NaCl-type SrO, substitutional Ag impurity at the Sr site, 1 in 16
functional: DFT-r2SCAN
lattice constant a: 5.144 Å
mean distance from the doped site to its 6 nearest neighbours: 2.594 Å
change in volume per atom: -1.461 %

Fe<sub>4</sub>Mn<sub>8</sub>Y in Immm, Zn-for-Mn substitution (Zn<sub>Mn</sub>) (14-fold site), 1/16 substitution
functional: DFT-PBEsol
remark: doubtful
lattice constant a: 4.605 Å
lattice constant b: 8.198 Å
lattice constant c: 8.160 Å
mean distance from the doped site to its nearest neighbour: 2.440 Å
change in volume per atom: 1.279 %